Relaxed structures from a DFT study of interstitial H in amorphous In-Mg-Zn oxide (In:Mg:Zn = 3:1:2)

They can include metastable forms and reference structures, such as a clean host or a free molecule. Learned potentials proposed many of the starting structures, and made any amorphous part.

A periodic cell (HIn36Mg12O90Zn24, charge -1), relaxed in r2SCAN:
163
Lattice="12.7287 0 0 0 12.7287 0 0 0 12.7287" pbc="T T T"
O 11.238 2.639 0.211
O 1.164 10.558 0.307
O 7.186 11.092 0.311
O 2.087 6.089 0.501
In 5.503 7.29 0.594
In 1.946 8.239 0.737
O 10.489 9.41 0.672
Zn 8.497 9.58 0.726
O 10.107 6.643 0.824
In 2.525 12.124 0.839
O 4.23 9.086 0.896
Mg 9.427 12.361 0.935
O 7.793 3.816 0.98
Zn 12.022 5.917 0.952
O 11.47 12.394 1.004
In 8.176 5.912 1.07
O 12.617 7.787 1.067
Zn 12.049 10.45 1.065
O 0.812 3.721 1.238
O 7.382 8.013 1.328
Zn 2.043 2.209 1.621
O 5.234 1.716 1.677
O 9.033 1.354 1.795
In 4.937 3.957 1.814
Zn 11.851 3.114 2.007
Mg 1.97 5.07 2.146
Mg 10.986 8.109 2.229
O 8.908 11.026 2.234
O 1.522 0.481 2.343
O 5.259 5.98 2.258
Zn 7.021 11.418 2.295
In 7.294 2.304 2.551
O 3.071 3.5 2.636
O 11.359 4.922 2.585
O 3.582 11.632 2.746
O 2.318 8.639 2.768
In 4.109 9.604 2.952
In 12.38 12.647 2.955
Zn 4.85 0.441 3.11
O 11.873 10.617 3.105
O 7.919 5.966 3.2
O 6.146 9.91 3.236
O 6.825 0.309 3.425
Zn 9.586 5.016 3.41
In 7.478 8.086 3.415
Mg 9.958 1.637 3.52
O 11.87 1.922 3.498
O 5.936 3.453 3.611
O 9.512 8.444 3.607
O 1.443 5.916 3.798
O 8.911 3.208 3.85
O 11.944 7.532 4.038
In 9.922 10.563 3.966
Mg 5.979 5.417 4.13
Zn 12.194 5.533 4.237
In 1.191 8.052 4.349
Zn 3.717 2.83 4.405
In 2.428 11.861 4.634
O 9.957 0.031 4.67
O 3.861 0.831 4.775
O 6.129 7.807 4.979
O 0.476 12.643 4.972
O 4.146 4.694 5.098
O 8.068 10.522 5.107
Mg 0.288 1.923 5.189
O 3.881 10.08 5.152
In 7.861 0.04 5.266
O 10.151 5.426 5.306
O 1.158 9.981 5.325
In 10.394 7.622 5.433
In 5.975 10.051 5.436
O 1.964 2.849 5.492
In 2.135 4.998 5.552
In 8.543 3.926 5.803
Zn 12.288 11.023 5.841
O 10.717 9.811 5.897
O 6.872 5.078 5.977
O 0.04 5.17 6.087
O 6.152 12.105 6.178
O 8.461 1.879 6.316
O 1.947 7.412 6.353
O 11.766 2.37 6.639
In 10.332 0.878 6.724
Zn 5.179 4.228 6.676
O 8.712 7.743 6.735
In 4.441 0.35 6.795
In 6.629 7.17 6.909
In 2.495 9.593 6.915
O 2.637 11.868 6.902
Zn 11.326 4.248 7.033
In 8.801 9.927 7.012
Zn 0.309 6.656 7.298
O 4.559 2.418 7.422
Mg 2.564 2.723 7.38
O 6.6 9.421 7.432
O 8.874 12.047 7.35
O 11.274 7.403 7.488
O 11.803 12.122 7.527
O 5.047 5.986 7.606
O 2.457 4.646 7.7
O 9.367 4.408 7.799
In 3.152 6.644 8.162
Zn 7.079 12.38 8.215
O 3.751 8.706 8.319
In 1.062 12.261 8.311
In 9.357 6.5 8.36
O 1.413 1.616 8.482
O 0.87 10.023 8.478
Zn 5.234 10.101 8.642
O 5.119 12.113 8.559
In 11.764 9.049 8.668
Mg 12.188 2.186 8.821
O 10.287 1.419 8.885
O 9.864 9.854 8.886
O 11.998 4.154 8.994
O 7.349 6.802 9.001
O 7.226 1.349 9.128
In 8.577 2.896 9.123
O 1.155 6.651 9.064
Mg 5.482 2.244 9.223
Zn 1.128 4.646 9.164
In 10.192 12.041 9.239
Mg 5.787 5.642 9.402
O 6.47 3.883 9.703
O 8.043 11.643 9.911
O 4.031 6.321 10.096
O 10.163 6.657 10.214
O 1.948 12.098 10.241
Zn 3.953 12.173 10.233
O 4.109 1.442 10.348
Zn 8.487 9.962 10.394
O 4.45 10.3 10.404
Zn 10.824 4.863 10.473
Mg 3.944 8.354 10.501
O 11.818 11.664 10.55
Mg 2.087 1.577 10.561
O 12.182 8.7 10.696
O 0.066 1.846 10.771
O 1.984 3.85 10.758
O 9.335 3.676 10.895
Zn 0.684 7.097 10.899
Zn 7.376 7.368 10.88
In 0.95 10.323 10.877
Zn 7.644 0.455 10.981
O 2.101 8.468 11.336
O 5.782 8.366 11.435
O 8.654 8.637 11.582
Zn 6.67 3.928 11.703
In 3.283 5.183 11.72
O 12.3 5.562 11.712
O 9.485 0.509 11.836
In 11.617 0.597 11.879
In 10.62 7.902 11.904
O 6.881 1.868 11.979
In 0.257 3.558 11.974
O 6.941 5.888 12.091
In 5.426 10.315 12.274
In 4.734 1.525 12.375
O 4.711 3.788 12.45
H 4.145 6.625 12.457
O 4.327 12.105 12.49
O 2.482 1.39 12.634
In 9.118 2.513 12.655

A periodic cell (HIn36Mg12O90Zn24, charge -1), relaxed in HSE06:
163
Lattice="12.7287 0 0 0 12.7287 0 0 0 12.7287" pbc="T T T"
O 11.252 2.651 0.21
O 1.151 10.581 0.296
O 7.147 11.054 0.319
O 2.115 6.075 0.517
In 5.493 7.279 0.604
O 10.489 9.39 0.669
Zn 8.488 9.582 0.71
O 10.098 6.636 0.8
In 1.947 8.207 0.754
In 2.517 12.125 0.833
Zn 12.009 5.913 0.943
O 4.227 9.072 0.914
O 7.833 3.82 0.978
Mg 9.459 12.405 0.974
O 11.482 12.41 0.995
In 8.171 5.916 1.067
O 12.628 7.77 1.092
Zn 12.033 10.46 1.066
O 0.811 3.724 1.237
O 7.374 8.006 1.329
Zn 2.044 2.213 1.597
O 5.227 1.716 1.676
O 9.05 1.386 1.821
In 4.92 3.945 1.826
Zn 11.853 3.121 2.015
Mg 1.967 5.062 2.157
Mg 10.983 8.1 2.223
O 8.915 11.04 2.217
O 1.51 0.49 2.301
O 5.258 5.965 2.251
Zn 7.023 11.406 2.294
In 7.304 2.309 2.54
O 3.064 3.49 2.639
O 11.356 4.928 2.59
O 2.326 8.626 2.776
O 3.559 11.635 2.761
In 12.396 12.659 2.945
In 4.099 9.619 2.952
Zn 4.85 0.448 3.122
O 11.853 10.655 3.104
O 7.924 5.974 3.182
O 6.133 9.904 3.241
O 6.83 0.314 3.415
Zn 9.584 5.014 3.426
In 7.479 8.082 3.405
O 11.869 1.912 3.499
Mg 9.958 1.648 3.552
O 5.964 3.46 3.58
O 9.509 8.447 3.605
O 1.447 5.908 3.81
O 8.913 3.215 3.873
In 9.91 10.568 3.951
Mg 6.005 5.395 4.108
O 11.95 7.545 4.053
Zn 12.192 5.549 4.24
Zn 3.659 2.809 4.415
In 1.2 8.043 4.351
O 9.94 0.036 4.682
In 2.446 11.844 4.661
O 3.855 0.823 4.793
O 6.16 7.821 4.983
O 0.506 12.633 4.951
O 4.129 4.658 5.096
O 8.064 10.534 5.097
Mg 0.279 1.9 5.198
O 3.886 10.079 5.157
In 7.851 0.043 5.258
O 10.14 5.445 5.314
O 1.165 9.969 5.33
In 10.393 7.633 5.431
In 5.979 10.052 5.431
O 1.936 2.845 5.51
In 2.127 4.987 5.559
In 8.54 3.927 5.812
Zn 12.287 11.02 5.822
O 10.701 9.82 5.868
O 6.872 5.074 5.97
O 0.04 5.171 6.089
O 6.146 12.108 6.158
O 8.455 1.879 6.303
O 1.95 7.412 6.351
O 11.747 2.359 6.625
In 10.313 0.885 6.721
Zn 5.17 4.237 6.67
O 8.721 7.749 6.745
In 4.452 0.343 6.808
In 6.638 7.173 6.9
In 2.481 9.585 6.918
O 2.646 11.86 6.917
Zn 11.339 4.236 7.038
In 8.805 9.934 6.987
Zn 0.313 6.658 7.295
O 8.874 12.043 7.342
O 4.551 2.402 7.431
Mg 2.56 2.718 7.388
O 6.604 9.423 7.419
O 11.282 7.418 7.481
O 11.816 12.137 7.512
O 5.049 6.006 7.595
O 2.464 4.648 7.694
O 9.36 4.411 7.802
In 3.154 6.645 8.163
Zn 7.101 12.392 8.235
O 3.728 8.707 8.316
In 1.064 12.254 8.307
In 9.351 6.503 8.355
O 1.408 1.605 8.485
O 0.847 10.018 8.474
Zn 5.222 10.09 8.634
O 5.143 12.104 8.557
In 11.762 9.031 8.685
Mg 12.189 2.175 8.827
O 10.288 1.414 8.878
O 9.88 9.862 8.852
O 12.011 4.139 8.988
O 7.35 6.802 8.997
O 7.236 1.371 9.131
In 8.582 2.906 9.13
O 1.162 6.644 9.062
Mg 5.482 2.244 9.235
Zn 1.141 4.641 9.171
In 10.219 12.038 9.202
Mg 5.783 5.644 9.384
O 6.459 3.891 9.701
O 8.11 11.673 9.921
O 4.027 6.312 10.089
O 10.191 6.666 10.185
O 1.939 12.075 10.226
Zn 3.951 12.159 10.232
O 4.113 1.427 10.351
Zn 8.527 9.97 10.362
O 4.457 10.287 10.408
Zn 10.836 4.866 10.459
Mg 3.934 8.345 10.521
Mg 2.09 1.567 10.564
O 11.798 11.674 10.552
O 12.171 8.704 10.707
O 0.07 1.844 10.785
O 1.99 3.86 10.772
O 9.35 3.67 10.887
Zn 0.677 7.101 10.892
Zn 7.351 7.368 10.889
In 0.941 10.323 10.889
Zn 7.675 0.483 10.987
O 2.088 8.471 11.359
O 5.765 8.358 11.452
O 8.65 8.641 11.555
Zn 6.653 3.924 11.705
In 3.298 5.183 11.727
O 12.309 5.544 11.709
O 9.484 0.551 11.884
In 11.605 0.602 11.872
In 10.596 7.9 11.895
O 6.856 1.874 11.976
In 0.272 3.554 11.98
O 6.937 5.885 12.105
In 5.398 10.297 12.287
In 4.731 1.515 12.378
H 4.129 6.663 12.434
O 4.701 3.791 12.469
O 4.312 12.093 12.499
O 2.497 1.386 12.621
In 9.147 2.542 12.668

A periodic cell (HIn36Mg12O90Zn24, charge -1), relaxed in r2SCAN:
163
Lattice="12.7287 0 0 0 12.7287 0 0 0 12.7287" pbc="T T T"
O 1.882 1.094 0.016
In 9.592 2.588 0.001
O 6.77 1.801 0.073
O 7.137 11.286 0.166
O 11.643 2.546 0.381
O 2.996 6.302 0.425
H 7.554 8.385 0.425
Zn 8.862 10.184 0.421
O 1.277 10.487 0.384
In 5.153 7.109 0.483
In 1.976 8.35 0.647
O 10.67 9.467 0.674
O 10.134 6.727 0.77
O 4.186 9.067 0.771
O 8.154 3.857 0.861
In 8.215 5.928 0.909
Zn 11.997 5.862 0.889
O 0.701 4.416 1.035
In 2.687 11.966 0.985
O 0.044 7.646 1.127
O 7.166 7.892 1.182
Zn 12.183 10.523 1.161
O 11.731 12.465 1.248
Mg 9.814 12.671 1.264
O 4.246 1.545 1.704
Zn 2.242 1.944 1.785
In 4.684 3.847 1.814
O 9.417 1.631 2.033
Zn 12.193 3.281 2.146
Mg 2.067 5.389 2.061
O 8.947 11.199 2.149
O 5.127 5.884 2.183
Mg 11.038 8.029 2.176
Zn 6.987 11.424 2.182
In 7.508 2.369 2.411
O 1.679 0.233 2.648
O 2.758 3.586 2.625
O 11.2 4.886 2.64
O 2.39 8.439 2.72
O 3.772 11.496 2.78
In 4.158 9.446 2.868
O 7.851 5.96 3.022
O 6.211 9.831 3.075
In 12.45 0.013 3.204
Zn 4.895 0.431 3.21
O 6.858 0.391 3.222
O 5.983 3.365 3.3
In 7.486 8.05 3.335
O 11.84 10.726 3.296
Zn 9.438 4.955 3.49
O 9.503 8.442 3.476
O 12.023 2.048 3.647
O 1.373 5.904 3.799
Mg 10.088 1.876 3.876
In 9.851 10.508 3.92
Mg 6.016 5.317 3.988
O 11.929 7.574 4.026
O 8.767 3.204 4.191
Zn 12.102 5.538 4.26
In 1.205 8.024 4.321
Zn 3.419 2.781 4.378
In 2.449 11.803 4.601
O 3.754 0.884 4.75
O 6.075 7.706 4.837
O 9.778 0.222 4.933
O 4.11 4.555 4.998
O 3.799 9.87 5.048
O 8.003 10.47 4.987
O 0.477 12.647 5.213
In 7.726 12.61 5.229
O 10.121 5.493 5.273
O 1.155 9.939 5.304
In 5.869 9.919 5.306
In 10.384 7.645 5.424
Mg 0.19 1.911 5.479
In 2.085 5.011 5.545
O 1.844 2.869 5.57
Zn 12.242 10.932 5.715
O 5.84 12.016 5.665
O 6.837 5.033 5.853
O 10.581 9.845 5.881
In 8.614 4.048 6.142
O 12.717 5.191 6.145
O 1.987 7.345 6.302
Zn 5.183 4.124 6.582
O 8.604 7.714 6.55
In 4.468 0.361 6.723
O 11.517 2.269 6.798
In 6.578 7.062 6.815
O 2.749 11.768 6.844
In 2.543 9.499 6.894
In 8.594 9.898 6.977
In 10.114 0.658 7.113
O 8.416 2.188 7.164
Zn 11.308 4.281 7.153
O 6.462 9.328 7.249
Zn 0.291 6.78 7.283
O 8.408 12.021 7.332
O 4.595 2.405 7.429
Mg 2.607 2.696 7.378
O 11.33 7.624 7.457
O 5.109 5.797 7.64
O 11.744 11.747 7.622
O 2.491 4.599 7.666
O 9.505 4.76 7.986
In 3.232 6.529 8.13
In 1.084 12.197 8.127
O 1.35 1.568 8.35
O 3.811 8.545 8.275
In 9.362 6.929 8.417
In 11.599 9.548 8.415
O 0.966 9.993 8.457
O 5.194 12.577 8.584
O 9.523 9.245 8.748
Zn 5.427 9.883 8.788
Zn 7.13 12.213 8.819
Mg 12.121 2.139 8.864
O 12.024 4.112 9.043
O 1.239 6.604 8.992
O 7.271 6.863 8.98
Zn 1.118 4.637 9.059
O 10.326 1.226 9.158
In 8.543 2.689 9.247
Mg 5.517 1.905 9.259
Mg 5.921 5.48 9.441
O 6.531 3.635 9.827
O 7.317 1.032 9.982
O 6.833 10.636 9.998
O 4.123 6.237 10.138
O 1.911 12.171 10.105
Zn 3.888 12.174 10.1
Zn 10.7 4.95 10.27
Zn 8.663 10.157 10.275
O 4.159 10.261 10.258
Mg 2.01 1.567 10.406
O 9.818 6.651 10.4
Mg 3.785 8.312 10.384
In 10.191 12.211 10.363
O 4.009 1.489 10.478
O 12.029 8.836 10.477
Zn 0.5 7.232 10.644
O 0.057 1.939 10.724
O 1.982 3.786 10.665
Zn 7.321 7.445 10.847
In 0.988 10.344 10.808
O 9.459 3.572 10.909
O 12.096 11.721 11.139
O 1.975 8.452 11.245
O 5.573 8.227 11.415
O 12.24 5.706 11.515
In 3.345 4.997 11.558
O 8.519 8.796 11.736
Zn 7.533 0.277 11.806
In 0.199 3.727 11.826
Zn 6.768 3.772 11.849
In 10.559 8.004 11.812
In 5.5 10.299 11.92
O 6.778 5.84 12.048
O 9.494 0.529 12.154
In 12.561 0.65 12.318
In 4.729 1.425 12.415
O 4.313 12.048 12.386
O 4.709 3.696 12.457

A periodic cell (HIn36Mg12O90Zn24, charge -1), relaxed in HSE06:
163
Lattice="12.7287 0 0 0 12.7287 0 0 0 12.7287" pbc="T T T"
O 1.877 1.084 0.009
O 6.744 1.664 0.17
O 7.126 11.225 0.157
O 11.629 2.551 0.364
O 3.014 6.278 0.433
H 7.562 8.376 0.417
Zn 8.875 10.174 0.412
O 1.267 10.481 0.399
In 5.152 7.123 0.512
O 8.1 3.843 0.723
O 10.125 6.711 0.732
In 1.976 8.342 0.667
O 10.676 9.443 0.673
O 4.175 9.052 0.805
Zn 11.999 5.847 0.858
In 8.215 5.918 0.897
O 0.698 4.383 1.034
In 2.652 11.962 1.006
O 0.062 7.612 1.132
O 7.175 7.898 1.179
Zn 12.163 10.537 1.171
O 11.723 12.485 1.239
Mg 9.815 12.707 1.268
O 4.23 1.554 1.729
Zn 2.236 1.954 1.767
In 4.657 3.886 1.844
O 9.376 1.669 2.022
Zn 12.142 3.286 2.142
Mg 2.026 5.387 2.061
O 8.953 11.22 2.131
In 7.41 2.256 2.237
O 5.155 5.896 2.199
Mg 11.042 7.992 2.159
Zn 6.982 11.384 2.165
O 1.655 0.261 2.631
O 2.747 3.595 2.623
O 11.201 4.911 2.627
O 2.385 8.437 2.734
O 3.701 11.478 2.816
In 4.139 9.447 2.894
O 7.871 5.959 2.987
O 6.189 9.814 3.078
In 12.443 0.033 3.195
O 6.816 0.347 3.2
Zn 4.85 0.402 3.218
O 6.047 3.363 3.218
In 7.483 8.038 3.322
O 11.819 10.766 3.282
O 9.494 8.431 3.448
Zn 9.445 4.946 3.507
O 11.977 2.04 3.644
O 1.374 5.908 3.813
Mg 10.034 1.9 3.871
In 9.844 10.476 3.876
Mg 6.114 5.262 3.954
O 11.942 7.616 4.022
O 8.793 3.251 4.264
Zn 12.088 5.576 4.266
In 1.214 8.024 4.334
Zn 3.362 2.753 4.381
In 2.424 11.794 4.63
O 3.728 0.864 4.769
O 6.119 7.727 4.846
O 9.724 0.287 4.964
O 4.096 4.5 4.991
O 8.003 10.475 4.964
O 3.814 9.852 5.072
O 10.145 5.567 5.243
O 0.472 12.647 5.191
In 7.711 12.584 5.188
O 1.165 9.946 5.308
In 5.875 9.914 5.311
In 10.399 7.68 5.422
Mg 0.157 1.896 5.475
In 2.081 5 5.542
O 1.801 2.866 5.578
Zn 12.235 10.935 5.714
O 5.841 12.017 5.677
O 10.556 9.873 5.825
O 6.856 5.04 5.853
In 8.651 4.095 6.174
O 0.005 5.214 6.15
O 2.002 7.364 6.305
Zn 5.176 4.136 6.57
O 8.623 7.743 6.555
In 4.465 0.36 6.725
O 11.52 2.255 6.819
In 6.607 7.066 6.801
In 2.545 9.496 6.902
O 2.748 11.765 6.853
In 8.608 9.923 6.957
In 10.066 0.707 7.118
O 8.436 2.262 7.245
Zn 11.361 4.279 7.171
O 6.48 9.333 7.242
Zn 0.307 6.798 7.291
O 8.394 12.039 7.321
O 4.582 2.401 7.43
Mg 2.594 2.693 7.372
O 11.368 7.692 7.436
O 5.122 5.82 7.621
O 11.777 11.709 7.629
O 2.509 4.604 7.652
O 9.585 4.857 7.942
In 3.246 6.531 8.125
In 1.094 12.181 8.147
O 3.807 8.544 8.288
O 1.368 1.546 8.363
In 9.384 6.977 8.405
In 11.625 9.566 8.442
O 0.994 9.985 8.482
O 5.182 12.61 8.586
O 9.543 9.282 8.722
Zn 5.439 9.838 8.802
Zn 7.111 12.214 8.815
Mg 12.133 2.117 8.872
O 12.076 4.085 9.042
O 1.261 6.6 8.996
O 7.287 6.867 8.981
Zn 1.161 4.635 9.08
O 10.338 1.187 9.165
Mg 5.494 1.902 9.276
In 8.524 2.638 9.301
Mg 5.927 5.484 9.408
O 6.518 3.64 9.852
O 7.294 1.022 10.013
O 6.825 10.633 9.986
O 4.132 6.221 10.131
O 1.914 12.156 10.115
Zn 3.889 12.165 10.09
Zn 10.728 4.949 10.216
Zn 8.653 10.153 10.259
O 4.162 10.26 10.271
Mg 2.019 1.55 10.419
O 9.903 6.67 10.35
Mg 3.766 8.311 10.393
In 10.205 12.197 10.382
O 4.018 1.47 10.523
O 12.038 8.847 10.494
Zn 0.504 7.233 10.642
O 0.075 1.94 10.734
O 2.016 3.788 10.69
Zn 7.272 7.471 10.841
In 0.993 10.342 10.829
O 9.5 3.559 10.864
O 12.11 11.73 11.145
O 1.974 8.456 11.273
O 5.536 8.235 11.435
O 12.268 5.675 11.504
In 3.387 4.989 11.567
O 8.524 8.783 11.717
Zn 7.536 0.223 11.818
In 0.226 3.717 11.827
Zn 6.739 3.849 11.842
In 10.548 8.005 11.799
In 5.465 10.291 11.941
O 6.765 5.891 12.063
O 9.489 0.544 12.156
In 12.566 0.654 12.317
In 4.715 1.402 12.455
O 4.735 3.689 12.491
O 4.3 12.028 12.452
In 9.602 2.6 12.69

A periodic cell (In36Mg12O90Zn24), relaxed in r2SCAN:
162
Lattice="12.7287 0 0 0 12.7287 0 0 0 12.7287" pbc="T T T"
O 1.278 10.461 0.228
O 11.486 2.495 0.3
O 7.067 11.111 0.282
Zn 12.025 10.522 0.365
O 3.008 6.279 0.459
In 5.31 7.201 0.571
In 2.006 8.338 0.65
O 10.595 9.347 0.634
Zn 8.44 9.548 0.693
O 8.068 3.815 0.825
O 10.153 6.661 0.786
O 4.217 9.085 0.822
Zn 11.984 5.838 0.917
In 2.605 11.972 0.948
Mg 9.603 12.322 0.92
O 0.651 4.311 1.013
In 8.203 5.94 1.008
O 11.579 12.304 1.145
O 0.114 7.568 1.225
O 7.323 7.97 1.282
O 4.249 1.564 1.639
Zn 2.22 1.959 1.712
O 9.249 1.339 1.757
In 4.678 3.904 1.787
Mg 1.998 5.359 1.998
Zn 12.104 3.207 2.07
O 8.874 10.983 2.103
O 5.207 5.907 2.21
Mg 11.114 8.155 2.238
Zn 6.966 11.443 2.22
In 7.484 2.355 2.355
O 1.593 0.235 2.58
O 2.756 3.588 2.574
O 11.264 4.864 2.682
O 2.416 8.522 2.712
O 3.715 11.525 2.756
In 4.187 9.498 2.945
O 7.898 5.917 3.135
In 12.365 12.572 3.079
Zn 4.872 0.447 3.163
O 6.832 0.42 3.226
O 6.221 9.875 3.198
O 5.957 3.343 3.278
In 7.487 8.034 3.372
O 11.952 1.9 3.477
Zn 9.532 4.976 3.502
O 11.711 10.651 3.541
Mg 10.027 1.665 3.58
O 9.514 8.472 3.663
O 1.421 5.922 3.757
O 8.861 3.145 3.919
In 9.702 10.627 3.942
Mg 6.027 5.272 3.993
O 11.927 7.573 4.131
Zn 12.175 5.565 4.219
Zn 3.405 2.782 4.321
In 1.233 8.008 4.274
In 2.401 11.851 4.546
O 3.73 0.892 4.712
O 9.797 0.094 4.77
O 4.1 4.538 4.979
O 6.164 7.802 4.971
O 3.89 9.903 5.111
O 1.24 9.941 5.187
O 8.062 10.539 5.181
O 0.398 12.592 5.17
In 7.7 0.132 5.306
Mg 0.146 1.875 5.293
O 10.04 5.433 5.428
In 5.964 9.999 5.401
O 1.797 2.861 5.489
In 2.086 5.005 5.509
In 10.355 7.647 5.517
Zn 12.25 10.781 5.483
O 5.873 12.09 5.713
In 8.484 3.878 5.896
O 6.806 5.036 5.866
O 12.718 5.192 6.072
O 1.933 7.368 6.303
O 10.79 9.81 6.359
O 8.233 1.899 6.508
O 11.507 2.322 6.626
Zn 5.138 4.184 6.589
In 4.414 0.365 6.7
O 8.671 7.843 6.817
In 2.539 9.534 6.823
O 2.679 11.806 6.776
In 10.105 0.773 6.942
In 6.585 7.165 6.902
Zn 11.234 4.259 6.973
In 8.693 10.037 7.152
Mg 2.571 2.716 7.3
Zn 0.251 6.711 7.27
O 4.561 2.401 7.427
O 6.538 9.454 7.439
O 8.481 12.113 7.373
O 2.478 4.614 7.629
O 5.053 5.896 7.6
O 11.21 7.387 7.596
O 9.232 4.392 7.895
In 3.158 6.587 8.105
In 1.081 12.28 8.068
O 11.721 12.402 8.076
O 3.744 8.625 8.274
O 1.382 1.643 8.351
In 9.283 6.487 8.361
In 11.593 9.323 8.427
O 0.848 10.056 8.358
O 5.043 12.192 8.474
Zn 7.013 12.391 8.58
Mg 12.075 2.109 8.708
Zn 5.229 10.151 8.674
O 11.945 4.119 8.907
O 10.092 1.477 8.995
Zn 1.074 4.584 9.019
O 1.192 6.566 8.974
O 7.268 6.82 9.007
O 9.812 10.319 9.107
In 8.447 2.845 9.221
Mg 5.41 2.188 9.268
Mg 5.802 5.577 9.412
O 7.134 1.269 9.606
O 6.444 3.811 9.844
In 10.526 12.329 9.896
O 4.051 6.258 10.117
O 1.887 12.149 10.054
Zn 3.868 12.183 10.167
Zn 10.77 4.853 10.347
O 9.874 6.554 10.299
O 4.227 10.26 10.331
O 7.002 11.277 10.259
O 3.995 1.477 10.435
Mg 1.965 1.569 10.373
Mg 3.86 8.307 10.384
Zn 8.378 10.074 10.379
O 12.063 8.738 10.484
O 12.668 1.856 10.634
O 1.936 3.776 10.664
Zn 0.547 7.156 10.674
In 1.08 10.278 10.67
O 9.375 3.613 10.943
Zn 7.315 7.371 10.912
O 2.023 8.4 11.218
O 12.028 11.552 11.195
Zn 7.456 0.133 11.396
O 5.604 8.24 11.429
O 12.253 5.651 11.528
In 3.316 5.014 11.568
O 8.592 8.694 11.575
O 9.468 0.243 11.734
In 0.161 3.633 11.819
Zn 6.777 3.859 11.839
In 10.552 7.882 11.787
O 6.785 5.878 12.135
In 5.414 10.293 12.083
In 12.445 0.637 12.3
In 4.794 1.43 12.37
O 4.72 3.696 12.43
O 4.227 12.089 12.366
O 6.88 1.677 12.489
In 9.399 2.378 12.593
O 1.754 1.118 12.694
